amorphous phase of In-Ga-Zn-O with 4:1:1 cation stoichiometry, Zn atom (neighbours O at 1.93, 1.98, 2.00 and 2.40 Å; H at 1.69 Å; nearest metal Ga at 2.92 Å; 1.69 Å from the defect) at interstitial H (charge -1; as H on metal; nearest metals Zn at 1.7 Å, In at 1.8 Å, Ga at 2.8 Å, In at 3.3 Å and In at 3.4 Å) | LAK ΔSCF on r2SCAN geometries (remark: not checked against measurements; a learned potential made the glass; usually not the lowest form at this charge; without the cell's charged background, about 0.2 eV higher per unit of positive charge) | Zn 2p core-level binding energy shift relative to the Zn average in the defect-free film: 0.34 eV
MgF2(110) surface, reaction Mg(CF3COO)* + F* + CF3COOH(g) → Mg(CF3COO)2* + HF(g) at a top Mg atom (originally bonded to 5 F), 1.58 nm² supercell | rev-vdW-DF2//r2SCAN+rVV10 (remark: not checked against measurements; a state may be metastable) | reaction energy of the ligand uptake step: 0.25 eV
reaction Ni(iPr-dad)2(g) + 24 H2O(g) → Ni(s) + 12 CO2(g) + 4 HCN(g) + 38 H2(g), iPr-dad: 1,4-diisopropyl-1,4-diazabutadiene | ωB97M(2) with measured sublimation enthalpies (remark: the same calculation in ωB97M-V missed its lab check) | reaction enthalpy ΔH at T = 298 K: 16.82 eV
α-quartz GeO2 [P3_121], Vac_{O}–Vac_{O}, charge +2, atom: Ge with 2 O at 1.80 to 1.83 Å, 1.3 Å from the defect | r2SCAN meta-GGA (remark: the vacancy's electrons may be shared out unevenly) | Ge Bader charge q (ground state): 1.38 e | Ge Bader charge variation ΔQ with respect to the perfect lattice: -1.14 e
β-Ga2O3, Li_{Ga}–Zn_{Ga}, charge 0, spin 1/2, on the Ga site with 4 O at a mean 1.84 Å and the Ga site with 4 O at a mean 1.84 Å, about C1 symmetry, nucleus: Zn with 4 O at 1.87 to 2.13 Å, part of the defect, 3.2 Å from the atom with the most spin | PBEsol on HSE06 geometries | ⁶⁷Zn quadrupolar coupling constant CQ: 34.3 MHz | spin-up minus spin-down electron count in the atom's Voronoi cell: 0.006 electrons
As dangling bond (backed by two Ga and one As) with Se in place of the As near the interface of Al2O3 on As-terminated GaAs(001), interface 2: GaAs(001)/Al2O3, lower GaAs face, As termination, 1.2 Å into GaAs | HSE06 hybrid DFT (remark: one site in one model) | total spin magnetization in charge state 0: 0.00 μB | Se–As bond length, the shortest bond of the Se atom, in charge state 0: 2.448 Å | IAO partial charge on Se (charge state 0): -0.05 e
TiSi2 [Cmcm], Sn dissolved, chemical-potential range limited by precipitation of the pure elements or by vacancies forming spontaneously, without other compounds as competing phases | PBEsol on r2SCAN geometries (remark: not checked against measurements) | Q_int (equilibrium, Ti-rich, from the most stable site): 7.67 eV | Q_int (equilibrium, Si-rich, from the most stable site): 6.66 eV
aqueous Zr(OH)3-OZr(OH)3 + HF reaction (Zr–O cleavage, ZrO2 cluster model), +2 explicit H₂O, c(etchant) = 1 mol/L, metal first coordinates the entering group, alternative to the most favorable path found | LC-ωPBE-D3(BJ)/SMD//B3LYP-D4 (remark: this method missed its lab check; the metal has fewer neighbors than in many solids, so may react far more easily than its film; the metal may hold too few waters; ωB97M-V's barriers on metals are below measured ones; forms with a further bridge, which can be much lower, were left out) | Δ‡G at 25 °C (greatest increase from the reactants or any preceding local minimum): 49.7 kJ mol⁻¹
I-adsorbed Ge(100) (θ = 4.7 I/nm², clean starting surface: p(2×2), buckled dimers), removal of one surface atom as GeI(g), 1.28 nm² supercell | r2SCAN+rVV10 (remark: not checked against measurements; an upper bound) | E_rem, lowest value among the sites found, any ligands sourced from the surface: 4.50 eV
amorphous In-Ga-Zn oxide (In:Ga:Zn = 3:2:1), Zn atom (bonded to 5 O; 2.74 Å from the defect) at an O vacancy (charge +2; the missing O was bonded to 1 In, 1 Ga and 1 Zn; nearest metals In at 2.2 Å, Ga at 2.5 Å, Zn at 2.7 Å, Zn at 2.7 Å and In at 3.5 Å) | r2SCAN meta-GGA (remark: such values missed their lab check; a learned potential made the glass) | electric quadrupole interaction constant C_Q(⁶⁷Zn): 25.8 MHz | EFG asymmetry parameter η: 0.48
low-density amorphous InGaZnO4 (5.24 g/cm³), Zn atom (bonded to 4 O; 3.59 Å from the defect) at an O vacancy with one H 2.3 Å away (charge +1; as H on metal; the missing O was bonded to 1 In, 1 Ga and 1 Zn; the metals nearest to the vacant site are In at 2.1 Å, Zn at 2.4 Å, Ga at 3.3 Å, In at 3.5 Å and Zn at 3.7 Å) | HSE06 on r2SCAN geometries (remark: such values missed their lab check; a learned potential made the glass; includes a lasting rearrangement of the glass) | electric quadrupole interaction constant C_Q(⁶⁷Zn): -32.9 MHz
clean Mo(110), F atom (bonded to C, and to Mo of the surface) of intact adsorbed CH3F, at a coverage of 0.89/nm² | r2SCAN on r2SCAN+rVV10 geometries | ground-state q_Bader(F): -0.70 e | F Bader charge (core-hole state, incl. hole charge): -0.05 e | Bader electrons gained by the adsorbate upon core-hole creation (overestimates the charge transfer): 0.40
diffusion of Zn along the (20-21)[1-210] symmetric tilt GB in hcp Ru | DFT (PBEsol) (remark: the same calculation in r2SCAN missed its lab check) | diffusion activation energy along [1-210], including any defect formation: 3.29 eV | diffusion activation energy along [10-1-4], including any defect formation: 4.76 eV | minimum activation energy over directions, referenced to bulk diffusion: -1.70 eV | activation energy of the triple product sδD_gb minus that of bulk diffusion (easiest direction): -2.44 eV
a Si dangling bond (backed by three C) near the interface of nitrided SiO2 on the polar faces of 4H-SiC, 0.7 Å into the 4H-SiC from interface 1, the Si face, (0001), of 4H-SiC against nitrided SiO2, total charge 0, reaction: Si-H → H in one of that atom's back bonds | r2SCAN + harmonic transition-state theory (remark: one path at one site in one model; only H's modes are counted; no tunnelling; the same calculation in HSE06 missed its lab check) | KIE (kH/kD) of the forward reaction at 125 °C: 1.9 | KIE (kH/kD) of the forward reaction at 400 °C: 1.6
O vacancy with added 2 H near the interface of SiO2 on Si(001) (model 2), 0.8 Å from interface 1 on the Si side | r2SCAN meta-GGA (remark: one site in one model; not checked against measurements) | binding energy (positive if bound) relative to 2 separate atoms of interstitial H 7.0 Å into the Si (Fermi level at the VBM of Si): 2.03 eV | binding energy (positive if bound) relative to 2 separate atoms of interstitial H 7.0 Å into the Si (Fermi level at mid-gap of Si): 2.79 eV | binding energy (positive if bound) relative to 2 separate atoms of interstitial H 7.0 Å into the Si (Fermi level at the CBM of Si): 2.69 eV
reaction Si2Cl6* → 2 SiCl3* on Si-terminated PtSi(011) (axes b < a < c) precovered with 3.8 CH3 per nm², supercell area of 1.58 nm² | harmonic transition-state theory on RPBE//rev-vdW-DF2 (remark: the path may rise further; only an estimate, as no saddle converged; may be too fast, as any rise to the separated fragments isn't counted; further bonds break past the saddle) | log10 γ (reaction probability per gas-phase collision with the surface, no blocking by the layer, 300 °C): -19.7